DFT results

crystal	symmetry	case	theory	result
Fe2 Mn1 Ni4 Pt1	Amm2	-	PBEsol+DMFT	highest long-lived on-site d-electron moment in the paramagnetic (PM) phase 3.530 μ_B; largest instantaneous d-shell moment m<sub>inst</sub> 3.694 μ_B
A15 niobium-germanium	-	-	PBEsol+DMFT	highest long-lived on-site d-electron moment in the paramagnetic (PM) phase 0.145 μ_B; largest instantaneous d-shell moment m<sub>inst</sub> 1.728 μ_B
Ti<sub>2</sub>InN MAX phase	-	arsenic replacing indium (As<sub>In</sub>), dopant: As, 12.5%	PBEsol+DMFT	highest long-lived on-site d-electron moment in the paramagnetic (PM) phase 0.132 μ_B; largest instantaneous d-shell moment m<sub>inst</sub> 1.569 μ_B
Bi2 F8 Fe1	C2/m	neutral bismuth self-interstitial (Bi<sub>i</sub>), cell size N<sub>atoms</sub> = 33	PBEsol+DMFT	highest long-lived on-site d-electron moment in the paramagnetic (PM) phase 3.933 μ_B; largest instantaneous d-shell moment m<sub>inst</sub> 3.949 μ_B
O8 Si2 Ti1 Zr1	Cm	tantalum replacing titanium (Ta<sub>Ti</sub>), substitution level 1/4	PBEsol+DMFT	highest long-lived on-site d-electron moment in the paramagnetic (PM) phase 0.962 μ_B; largest instantaneous d-shell moment m<sub>inst</sub> 1.396 μ_B
ScCo	Pm-3m	Ti substituting for Sc, 1 in 16	PBEsol+DMFT	highest long-lived on-site d-electron moment in the paramagnetic (PM) phase 0.201 μ_B; largest instantaneous d-shell moment m<sub>inst</sub> 1.525 μ_B
Cr1 In1 O3	R-3	-	PBEsol+DMFT	highest long-lived on-site d-electron moment in the paramagnetic (PM) phase 2.931 μ_B; largest instantaneous d-shell moment m<sub>inst</sub> 3.066 μ_B
PtPdNi2	R-3m	-	PBEsol+DMFT	highest long-lived on-site d-electron moment in the paramagnetic (PM) phase 0.527 μ_B; largest instantaneous d-shell moment m<sub>inst</sub> 1.067 μ_B
CoNi3Cu2	-	(0001) film, about 12 Å thick, with Pd for the outermost Ni	PBEsol+DMFT	highest long-lived on-site d-electron moment in the paramagnetic (PM) phase 1.658 μ_B; largest instantaneous d-shell moment m<sub>inst</sub> 1.843 μ_B
Fe1 Mn2 S4	Cm	neutral sulfur vacancy (V<sub>S</sub>) (site 2 of 3), cell size N<sub>atoms</sub> = 28	PBEsol+DMFT	highest long-lived on-site d-electron moment in the paramagnetic (PM) phase 4.215 μ_B; largest instantaneous d-shell moment m<sub>inst</sub> 4.284 μ_B
Co2 Zn1 Zr3	P4/mmm	neutral zinc vacancy (V<sub>Zn</sub>), cell size N<sub>atoms</sub> = 24	PBEsol+DMFT	highest long-lived on-site d-electron moment in the paramagnetic (PM) phase 0.699 μ_B; largest instantaneous d-shell moment m<sub>inst</sub> 1.554 μ_B
Fe4Co4Ni5	I4/m	neutral Ni vacancy (next to 4 Fe and 8 Ni), 26-atom cell	PBEsol+DMFT	highest long-lived on-site d-electron moment in the paramagnetic (PM) phase 2.507 μ_B; largest instantaneous d-shell moment m<sub>inst</sub> 2.745 μ_B
(100)-oriented Ge1 Pr1 Ti1 surface	P4/nmm	t<sub>film</sub> = 4.0 Å	PBEsol+DMFT	highest long-lived on-site d-electron moment in the paramagnetic (PM) phase 0.578 μ_B; largest instantaneous d-shell moment m<sub>inst</sub> 1.731 μ_B; ratio of the quasiparticle effective mass to the band mass 1.337
Co1 Fe4 Ge2 Ir1	P-4m2	-	PBEsol+DMFT	highest long-lived on-site d-electron moment in the paramagnetic (PM) phase 2.533 μ_B; largest instantaneous d-shell moment m<sub>inst</sub> 2.741 μ_B
(110)-oriented Ru4 Ta5 W1 surface	P4/mmm	t<sub>film</sub> = 4.5 Å	PBEsol+DMFT	highest long-lived on-site d-electron moment in the paramagnetic (PM) phase 0.071 μ_B; largest instantaneous d-shell moment m<sub>inst</sub> 1.518 μ_B; ratio of the quasiparticle effective mass to the band mass 1.041
HfS3	P21/m	Co substituting for Hf, 1 in 8	PBEsol+DMFT	highest long-lived on-site d-electron moment in the paramagnetic (PM) phase 1.325 μ_B; largest instantaneous d-shell moment m<sub>inst</sub> 1.803 μ_B
nevskite (bismuth monoselenide)	-	niobium replacing bismuth (Nb<sub>Bi</sub>) (site 1 of 3), substitution level 1/18	PBEsol+DMFT	highest long-lived on-site d-electron moment in the paramagnetic (PM) phase 2.382 μ_B; largest instantaneous d-shell moment m<sub>inst</sub> 2.716 μ_B
Fe3 Mn1 Ni4	I4/mmm	-	PBEsol+DMFT	highest long-lived on-site d-electron moment in the paramagnetic (PM) phase 2.887 μ_B; largest instantaneous d-shell moment m<sub>inst</sub> 3.224 μ_B
half-Heusler MnPtSn	-	-	PBEsol+DMFT	highest long-lived on-site d-electron moment in the paramagnetic (PM) phase 3.897 μ_B; largest instantaneous d-shell moment m<sub>inst</sub> 4.000 μ_B
C1 Co1 Cu1 La2	P4/mmm	silver replacing copper (Ag<sub>Cu</sub>), substitution level 1/6	PBEsol+DMFT	highest long-lived on-site d-electron moment in the paramagnetic (PM) phase 0.198 μ_B; largest instantaneous d-shell moment m<sub>inst</sub> 1.506 μ_B
Mo1 Nb1 Ta1 W1	Cmm2	-	PBEsol+DMFT	highest long-lived on-site d-electron moment in the paramagnetic (PM) phase 0.090 μ_B; largest instantaneous d-shell moment m<sub>inst</sub> 1.750 μ_B
C3 Ni1 Zr4	P6<sub>3</sub>/mmc	phosphorus replacing carbon (P<sub>C</sub>) (site 1 of 2), substitution level 1/18	PBEsol+DMFT	highest long-lived on-site d-electron moment in the paramagnetic (PM) phase 0.061 μ_B; largest instantaneous d-shell moment m<sub>inst</sub> 1.011 μ_B
B2 Mn1 O6 Sr1	R-3	neutral boron on the manganese site (B<sub>Mn</sub>), cell size N<sub>atoms</sub> = 40	PBEsol+DMFT	highest long-lived on-site d-electron moment in the paramagnetic (PM) phase 2.945 μ_B; largest instantaneous d-shell moment m<sub>inst</sub> 3.158 μ_B
titanium disulfide (TiS<sub>2</sub>)	R3m	-	PBEsol+DMFT	highest long-lived on-site d-electron moment in the paramagnetic (PM) phase 0.044 μ_B; largest instantaneous d-shell moment m<sub>inst</sub> 1.455 μ_B